[CeF4(H2O)2]⁻(aq), spin doublet, distorted octahedral coordination
functional: B3LYP-D4/C-PCM with no outer waters
min. bond length (Ce-F): 2.235 Å
length of the longest cerium–fluorine bond: 2.300 Å
shortest cerium–water bond length: 2.757 Å
longest Ce–OH2 bond length: 2.811 Å